Compound & Symmetry & Theory & Calculated band gap [eV] \\
\hline
SrAg$_{2}$GeSe$_{4}$ & I222 & HSE06 & 0.79 \\